Calculated properties

formula; symmetry; functional; result; experimental value
CsNaCaI3Br; Pnma; DFT-r2SCAN; theoretical minimum vertical gap between the valence and conduction bands 3.86 eV; -
YTiRuO6; P312; DFT-HSE06; "theoretical minimum vertical gap between the valence and conduction bands 2.71 eV; theoretical E_g (with SOC) 2.67 eV"; -
In2Se3; Pc; DFT-r2SCAN; theoretical minimum vertical gap between the valence and conduction bands 1.37 eV; In2Se3 (phase not stated): smallest direct gap = 1.42 eV (direct)
ZnHfN2; Pna21; DFT-HSE06; "theoretical minimum vertical gap between the valence and conduction bands 4.26 eV; D_calc 8.37 g cm⁻³; energy relative to the most stable decomposition products 64 meV per atom"; -